Calculated properties

SOGGA11 predicts that Mg₂CdSc₆In₃ [No. 12] (remark: doubtful: the cell and its end members may not have kept one structure) has a mixing energy relative to MgSc₂In and CdSc₂In in the P4/mmm structure of 3.158 meV atom⁻¹.